Compound; System; Theory; Remark; Chlorine–boron bond length [Å]; z coordinate relative to the highest non-hydrogen atom of the slab without adsorbate [Å]
dried amorphous SiO2 surface with strained, exposed Si and a free OH density of 1.4 nm⁻²; "Cl atom (in BCl2; bonded to B; one of 2 alike) of reacted BCl3 (split into BCl2 (on O) and Cl (on Si)), 0.69 nm⁻² coverage"; r2SCAN+rVV10; "one small patch, and a learned potential made the glass; the surface is metastable, as it has a lower form; other products may be lower"; 1.75; 1.6